Computed values

Formula, Symmetry, Case, Method, Remark, Result
gaseous IrI2⁻, -, anion of: iridium diiodide, ωB97M-V//ωB97X-D3(BJ), -, spin multiplicity of the ground state 3
clean TiN(100) slab, -, "surface Ti atom (bonded to 5 N, and to Cl of the adsorbate; 0.1 Å below the adsorbate-free surface's top heavy atom; one of 3 alike) beside reacted SiHCl3 (split into Cl2HSi (on Ti) and Cl (on Ti)), coverage = 0.86/nm2", RPBE ΔSCF on r2SCAN+rVV10 geometries, "its lab check passed, but had no case like this; its calibration, in a metal, may not carry over; other products may be lower", "Ti 2p3/2 BE (vs. E_F, one-point calibration to experiment) 454.95 eV"
F dopant at the O site of amorphous In-Zn-O with cation ratio In:Zn = 1:2, -, "oxygen position formerly bound to zinc at 1.92, 1.99 and 2.08 Å and indium at 2.10 Å, Fermi level at the bottom of the conduction band, relative to half a molecule each of F₂ and O₂", HSE06, a learned potential made the glass; not checked against measurements; one site in one model; a lower form of another sort isn't counted, formation energy of the defect in the +1 charge state -0.96 eV
the Σ9 (221) twin boundary in B20 CoSi, -, -, r2SCAN, r2SCAN probably overstates its magnetism, "r_void,max (void center to nearest nucleus) 1.96 Å"
polar orthorhombic (Pca21) ZrO2 with Zn on 3.12% of the cation sites and compensating vacancies on 1.56% of the O sites, -, "(111) film at +2% biaxial strain, one quasi-random Zr31ZnO63 cell, single domain, axis 1 the long one and 3 along the polarization as counted from fluorite", r2SCAN+rVV10, not checked against measurements, piezoelectric stress constant e33 -1.30 C m⁻²; piezoelectric stress constant e31 -2.28 C m⁻²; piezoelectric stress constant e32 -2.10 C m⁻²; piezoelectric stress constant e15 -0.30 C m⁻²; piezoelectric stress constant e24 0.77 C m⁻²
Ta, Im-3m, "step along [1-11] on the (110) surface, unreconstructed, one layer high, from the vicinal (6 5 -1) surface with terraces 14.7 Å wide", PBEsol, the same calculation in r2SCAN+rVV10 missed its lab check, step energy per repeat unit along the edge 515 meV; step formation energy β per unit length 181.2 meV/Å
native-oxide model for ruthenium consisting of a disordered RuO₂ layer on Ru(0001) with 3.8 OH per square nanometre, -, "reaction O-H* + WF6 → O-WF5* + HF, in-plane cell area 1.57 nm²", RPBE//r2SCAN+rVV10, r2SCAN+rVV10 missed its lab check on barriers; a lower path may exist; its electronic state is in doubt; one patch of a glass that a learned potential made, E_TS relative to the separated reactants 0.98 eV
perovskite-phase NaTaO₃, -, "Pnma, cell relaxed at zero pressure, pseudocubic frame with a ≤ b ≤ c", r2SCAN+rVV10, this method missed its lab check; the soft mode is very sensitive to the pseudopotentials, soft phonon frequency for polarization along a 91 1/cm; soft TO mode frequency for E ∥ b 91 1/cm; frequency of the c-polarised soft phonon 111 1/cm; fraction of the a-axis ionic permittivity due to the soft mode 0.43; relative contribution of the soft mode to the lattice dielectric constant along b 0.43; fractional soft-mode contribution to ε_ion along c 0.87